DFT results

Compound; Symmetry; Case; Method; Energy relative to the unstrained cell [meV/atom]; Mean in-plane stress, positive in tension [GPa]
Mg4CsPAs2; P4/mmm, tetragonal; (100)-plane biaxial strain: -1%; r2SCAN; 1.236; -0.766